Q: What does ωB97X-D3(BJ) give for the gas-phase ligand exchange Sn(N(CH3)2)4 + AlCl3 → Sn(N(CH3)2)3Cl + Al(N(CH3)2)Cl2?
A: The first reactant's reacting Sn–N bond length is 2.01 angstrom, the Mayer bond order of the reacting Sn-N bond in the first reactant is 0.87, the Hirshfeld charge q_Sn in reactant 1 is 0.66 e, the d(Al–Cl) of the reacting bond in the second reactant is 2.07 angstrom, the Al-Cl Mayer BO (reacting bond, reactant 2) is 1.27 and the Hirshfeld charge of the aluminum atom in the second reactant is 0.54 e.